Calculated properties

r2SCAN meta-GGA run on Ti (space group P6₃/mmc), Cl bound to a monovacancy (remark: not checked against measurements) finished: log10 of the vacancies per host atom needed to trap half of the Cl (100 °C) = -16.5, log10 of the vacancies per host atom needed to trap half of the Cl (400 °C) = -9.6, log10 of the vacancies per host atom needed to trap half of the Cl (800 °C) = -6.5
optB86b-vdW on r2SCAN geometries run on RhAl (space group Pm3̄m), Rh-site Zn, rich limits from the elemental reference phases or the onset of spontaneous vacancy formation, neglecting secondary compound phases (remark: not checked against measurements) finished: solution energy (Rh-rich, Zn from bulk Zn) = 2.57 eV, solution energy (Al-rich, Zn from bulk Zn) = 0.84 eV
LAK on r2SCAN geometries run on a-InGaO (In:Ga = 1:2), Ga atom (bonded to 5 O; 3.31 Å from the defect) at an O vacancy (charge +2; the missing O was bonded to 3 Ga; nearest metals Ga at 2.2 Å, Ga at 2.6 Å, Ga at 2.6 Å, Ga at 3.1 Å and Ga at 3.2 Å) (remark: such values missed their lab check; a learned potential made the glass; includes a lasting rearrangement of the glass) finished: quadrupole coupling C_Q of ⁷¹Ga = 13.8 MHz
PBEsol ΔSCF on r2SCAN+rVV10 geometries run on clean (0001) surface of cobalt, N atom (in C2H5N; bonded to 2 C, and to 2 Co of the surface) of the adsorbed product of the step NMe2* → MeN=CH2* + H* (earlier: NMe2 is adsorbed alone), at a coverage of 1.19/nm² (remark: not checked against measurements; the product may have lower forms) finished: core-level N 1s binding-energy shift (relative to N bonded to H and 2 C in gaseous HNMe2, after adding the adsorbate-free surface's work function) = -1.28 eV
r2SCAN ΔSCF on r2SCAN+rVV10 geometries run on bare β-Si3N4(0001), C atom (in C8H12Pt; bonded to H, 2 C and Pt) of reacted Pt(MeCp)Me3 (split into C9H15Pt (on N and Si) and H (on N)), coverage 0.67 per nm² (remark: not checked against measurements; the surface is metastable, as it has a lower form; other products may be lower; less sure, as electrons probably drifted into a level that the hole pulls down) finished: core-level C 1s binding-energy shift (relative to C bonded to H, 2 C and Pt in gaseous Pt(MeCp)Me3, a mean over 2 such atoms) = 0.98 eV, final-state (screening) part of the C 1s shift (relative to C bonded to H, 2 C and Pt in gaseous Pt(MeCp)Me3, a mean over 2 such atoms) = -1.26 eV
rev-vdW-DF2 run on hydroxylated α-Al2O3(0001), with 15.3 bridging OH per nm², ordered monolayer of the silanetriol C11H27NO3Si (O-H* + R-Si(OH)3 → O-Si(OH)2R* + H2O, R = 11-aminoundecyl), 5.11 molecules per nm², 1 per cell (remark: the silanes aren't cross-linked) finished: number of gauche bonds in the tails = 0 per cell, mean number of bonds to the surface = 1 per molecule, bond length from the molecule's Si to the surface's O = 1.66 Å
ωB97M-V//r2SCAN+rVV10 run on Si₂Cl₆ adsorbed on hydroxylated wurtzite ZnO(0001) with 5.6 bridging OH per nm², coverage 0.92 per nm², reacted: split into Si2Cl5 (on O) and Cl (on Zn), 1 Si-Cl bond opened (remark: not checked against measurements; the slab has an unscreened polarization field; other products may be lower) finished: reactive adsorption energy from the gas (negative if exothermic) = -3.80 eV
r2SCAN+rVV10 on r2SCAN geometries run on an extra Zr atom in hydrogenated amorphous silicon carbonitride (SiCN:H) with 39% H, charge +3, Fermi level at mid-gap, mean over cells' lowest sites (remark: not checked against measurements; the glass is a bond-switching model; the glass settled further in some cells) finished: solution energy (against bulk Zr) = 4.41 eV, solution energy (against a free Zr atom) = -1.54 eV
r2SCAN meta-GGA run on ZrN (space group Fm3̄m), stretched along [100] with all other stress components relaxed to a constant 4 GPa hydrostatic pressure, stress and strain in excess of their hydrostatic values finished: volume change (at 1% tensile strain) = 0.6 %, volume change (at 2.5% tensile strain) = 1.6 %, volume change (at 5% tensile strain) = 3.4 %, volume change (at 7.5% tensile strain) = 5.1 %
DFT-LDA run on Ca-Zr co-doped wurtzite AlN with 8.33% Ca and 8.33% Zr on the cation sites, (0001) film, +1% biaxial strain, Al₄₀Ca₄Zr₄N₄₈ SQS cell, homogeneous polarization switching via the h-BN-like structure (remark: the same calculation in r2SCAN+rVV10 missed its lab check; real films switch at far lower fields) finished: intrinsic coercive field from the path's steepest slope (forward) = 24.5 MV/cm, intrinsic coercive field from the path's steepest slope (backward) = 23.6 MV/cm
r2SCAN + T-matrix and Boltzmann transport run on C (space group Fd-3m), Ir on C's site, charge -1, no free-carrier scattering, 1e20 defects/cm³ (remark: this method missed its lab check on dopants that give free carriers) finished: lattice thermal conductivity at 200 K = 384 W/(m K), lattice thermal conductivity at 400 K = 352 W/(m K), lattice thermal conductivity at 600 K = 342 W/(m K)
harmonic transition-state theory on RPBE//rev-vdW-DF2 run on surface step Co(CO)₄(ads) → Co(CO)₃(ads) + CO(ads) on Al/Co-terminated CoAl(110) with a preadsorbed CO coverage of 4.4 nm⁻², 0.91 nm² surface supercell (remark: no saddle, as the path falls straight to the products; may be too fast, as any rise to the separated fragments isn't counted) finished: log10 of the reaction probability per collision from the gas (300 °C, if the layer doesn't block it) = 0.0
r2SCAN+rVV10 run on polar orthorhombic (Pca21) ZrO2 with Ho on 6.25% of the cation sites and compensating vacancies on 1.56% of the O sites, stress-free, one quasi-random Zr30Ho2O63 cell, uniform polarization reversal through the tetragonal structure (remark: this method missed its lab check; real films switch at far lower fields) finished: intrinsic coercive field from the path's steepest slope (forward) = 7.6 MV/cm, intrinsic coercive field from the path's steepest slope (backward) = 5.7 MV/cm
HSE06 hybrid DFT run on beta-Ga₂O₃ (space group C2/m), Ga-site Zr next to Ga-site Li, charge 0, spin 1/2, on the Ga site with 4 O at a mean 1.84 Å and the Ga site with 6 O at a mean 2.00 Å, about C1 symmetry, nucleus: Ga with 4 O at 1.83 to 1.86 Å, 3.28 Å from the atom with the most spin (remark: the isotropic part lacks core polarization) finished: principal ⁶⁹Ga hyperfine value (smallest in size) = -15.3 MHz, principal ⁶⁹Ga hyperfine value (middle in size) = -16.8 MHz, principal ⁶⁹Ga hyperfine value (largest in size) = -17.0 MHz
r2SCAN-D4//rev-vdW-DF2 run on solid Al(C13H25N2)(C4H9)2 (C13H25N2 has SMILES CC(=CC(C)=NC(C)(C)C)[N-]C(C)(C)C, C4H9 has SMILES [CH2-]C(C)C), molecular crystal, space group P21/c, 4 formula units per primitive cell (remark: the same calculation in rev-vdW-DF2 missed its lab check on differences between like compounds) finished: static sublimation energy (no vibrations) = 118.0 kJ/mol, sublimation enthalpy at 298 K (estimated as the static energy minus 2RT) = 113.1 kJ/mol, D4 dispersion part of the static sublimation energy = 83.7 kJ/mol
binary-encounter-Bethe (BEB) theory on Hartree-Fock orbitals with an ωB97M-V threshold run on gaseous PbOCl2, name: dichlorooxolead (remark: this method missed its lab check; too low, as an outer core shell is left out) finished: peak total electron-impact ionization cross section = 10.8 Å²
r2SCAN+rVV10 run on Si₄₆N₃₂C₂₆H₂₈ model of a-SiCN:H at 21 at% H, reaction Si-C + H2 → Si-H + H-C of one molecule with one Si-C bond, a single typical 1.91 Å bond between the attacked Si (bound to 2 N, 2 C) and the leaving C (bound to 1 H, 3 Si, angles to the bond 97°, 112°, 127°) (remark: this method missed its lab check on reaction energies; the glass is a bond-switching model; this glass's gap and easiest reactions may be those of defects) finished: free energy of reaction (each gas at 1 bar, 25 °C) = 2.32 eV, free energy of reaction (each gas at 1 bar, 400 °C) = 2.83 eV, free energy of reaction (each gas at 1 bar, 900 °C) = 3.53 eV
ωB97M-V/C-PCM//B3LYP-D4 run on aqueous Cl₂ oxidation of Si–H in Si(OSiH₃)₃-H, a native-oxide-on-silicon cluster model, 3 additional explicit water molecules, 1 M etchant, single-step oxidation (remark: this method missed its lab check; the change with temperature is unreliable) finished: log10 of the Eyring rate per bond in s⁻¹ (80 °C, 1 mol/L of etchant) = 3.2
rev-vdW-DF2 run on OH-covered monoclinic HfO₂(1̄11) (2.3 terminal OH nm⁻², 2.3 bridging OH nm⁻²), band of the O-H stretch of hydrogen-bonded OH bonded to two Hf (the lower in wavenumber of 2 such; one mode per cell) at the reacting site after the step O-H* + Si(nPr)Cl3 → O-Si(nPr)Cl2* + HCl, 1.3 nm² supercell (remark: the product may have lower forms) finished: mean length of the stretching bonds = 1.004 Å
PBE0-D3(BJ)//ωB97X-D3(BJ) run on product complex of the gas-phase oxygen transfer Rh(MeCp) + N2O → RhO(MeCp) + N2, multiplicity = 3 (remark: not checked against measurements) finished: enthalpy at 298 K relative to the separated reactants = -229.1 kJ/mol
LAK on r2SCAN geometries run on a-GaZnO (Ga:Zn = 1:5), Ga atom (bonded to 4 O; 3.80 Å from the defect) at an O vacancy (charge 0; the missing O was bonded to 1 Ga and 3 Zn; nearest metals Ga at 1.5 Å, Zn at 1.6 Å, Zn at 2.7 Å, Zn at 2.8 Å and Zn at 3.1 Å) (remark: such values missed their lab check; a learned potential made the glass) finished: quadrupole coupling C_Q of ⁷¹Ga = 16.8 MHz
r2SCAN ΔSCF run on a-InZnO (In:Zn = 5:1), O atom (neighbours Zn at 1.96 Å (which has 4 O), In at 2.11 Å (5 O), In at 2.19 Å (6 O), In at 2.22 Å (6 O)), defect-free, melt-quenched sample 3 (remark: not checked against measurements; a learned potential made the glass) finished: core-level O 1s binding-energy shift (relative to its element's mean in the defect-free film) = 0.08 eV
CCSD(T)//ωB97X-D3(BJ) run on gas-phase dissociative ionization e⁻ + AuCl(PMe3) → Au(PMe3) + Cl⁺ + 2 e⁻ (remark: not checked against measurements) finished: thermochemical threshold energy at 0 K = 17.52 eV
r2SCAN meta-GGA run on a-GaZnO (Ga:Zn = 2:1), O atom (bonded to 2 Ga and 1 Zn; 3.51 Å from the defect) at an O vacancy (charge +2; the missing O was bonded to 2 Ga and 1 Zn; nearest metals Zn at 2.2 Å, Ga at 2.7 Å, Ga at 3.3 Å, Ga at 3.5 Å and Zn at 3.5 Å) (remark: such values missed their lab check; a learned potential made the glass) finished: quadrupole coupling C_Q of ¹⁷O = 4.86 MHz, field-gradient asymmetry η = 0.75
ωB97X-D3(BJ) run on gaseous NbF5(NHMe2), name: (dimethylamine)pentafluoroniobium finished: zero-point energy = 2.954 eV
HSE06 hybrid DFT run on A-type La₂O₃, O-site F next to La-site Al, charge 0, spin 1/2, on the O site with 6 La at a mean 2.73 Å, about C1 symmetry, nucleus: La with 7 O at 2.33 to 2.87 Å, 3.7 Å from the atom with the most spin (remark: the cell is far too small for this state; the isotropic part lacks core polarization) finished: isotropic ¹³⁹La hyperfine coupling a = 36.2 MHz, axial ¹³⁹La hyperfine coupling b (A∥ = a + 2b) = 5.06 MHz
DD-r2SCAN run on GaAs, diffusion of Ga-site Fe via Ga vacancies, path: the lowest for long-range travel, charge -3 finished: migration barrier = 2.01 eV
HISS run on V_O–H complex near the a-ZrO₂/a-Al₂O₃ interface, in the amorphous Al₂O₃, 0.1 Å away from interface 1 (remark: one site in one model; includes a wider rearrangement of the stack; not checked against measurements) finished: binding energy (positive if bound) relative to a free H atom (charge -1 before and after) = 2.54 eV, binding energy (positive if bound) relative to a free H atom (Fermi level at the CBM of amorphous ZrO2) = 2.54 eV
HSE06 hybrid DFT run on GaN, Ga vacancy next to Ga-site Sc, charge -1, spin 1, about Cs symmetry, nucleus: Ga with 4 N at 1.92 to 1.94 Å, 1.93 Å from the atom with the most spin, mean of 2 alike (remark: the isotropic part lacks core polarization) finished: principal ⁶⁹Ga hyperfine value (smallest in size) = -45.0 MHz, principal ⁶⁹Ga hyperfine value (middle in size) = -49.4 MHz, principal ⁶⁹Ga hyperfine value (largest in size) = -50.9 MHz
r2SCAN ΔSCF on r2SCAN+rVV10 geometries run on clean NiSi(010) surface (indexed in Pnma with b as the shortest axis), C atom (bonded to N and 3 C; one of 2 alike) of intact adsorbed W(NtBu)2(NMe2)2, at a coverage of 0.44/nm² (remark: its lab check passed, but had no case like this; the thin slab distorts; the surface is metastable, as it has a lower form; partly dissociated, with a bond stretched by over 18%) finished: core-level C 1s binding energy (from the Fermi level, calibrated to one measured line) = 286.15 eV
r2SCAN meta-GGA run on a-InGaO (In:Ga = 3:1), Ga atom (bonded to 4 O; 2.30 Å from the defect) at an O vacancy (charge +2; the missing O was bonded to 2 In and 2 Ga; nearest metals Ga at 2.3 Å, In at 2.3 Å, Ga at 2.4 Å, In at 2.6 Å and Ga at 3.4 Å) (remark: such values missed their lab check; a learned potential made the glass; includes a lasting rearrangement of the glass) finished: quadrupole coupling C_Q of ⁷¹Ga = 28.6 MHz, field-gradient asymmetry η = 0.51
PBE0-D3(BJ)//ωB97X-D3(BJ) run on the gas-phase dissociative ionization e⁻ + VCl3(NHtBu) → VCl2(NHtBu)⁺ + Cl + 2 e⁻ (remark: not checked against measurements) finished: thermochemical threshold energy at 0 K = 11.19 eV